First-principles data

Within DFT (PBEsol), GeSiN2O (Cc, monoclinic) is found to have an average electronic part of the relative permittivity of 3.712.
face-centered cubic Cu was studied in LDA (VWN) (remark: doubtful: the k-mesh, or the interpolation on it, may be too coarse), where its density of states N(E) averaged over approximately EF ± 0.4 eV equals 0.294 states/eV per atom.
A neutral Sn vacancy (site 1 of 3) in Sn3Ge2SiN8 (Pm, monoclinic) (supercell size: 28 atoms, reference: pure elements) was studied in r2SCAN+rVV10 (remark: doubtful: it includes the strain energy of another functional's geometry), where its E_f equals 8.1 eV.
The (11-20) surface of ZrNbBSi (R3m) (6.8 Å film) was studied in WC, where its density of states N(E) averaged over approximately EF ± 0.2 eV equals 0.769 states/eV per atom.